DFT results

formula  system  theory  remark  bond distance of the new Cl–Hf bond in the final state [angstrom]
fluorinated monoclinic HfO2(-111), with 18.3 F per nm²  ligand transfer F* + BCl3 → Cl* + BFCl2, which hands Cl to a top Hf atom (originally bonded to 5 F and 3 O; already with 1 Cl in place of as many F), 1.31 nm² cell  r2SCAN+rVV10  a surface atom is also pulled from its site; the starting surface has a lower form; the surface is metastable, as it has a lower form  2.29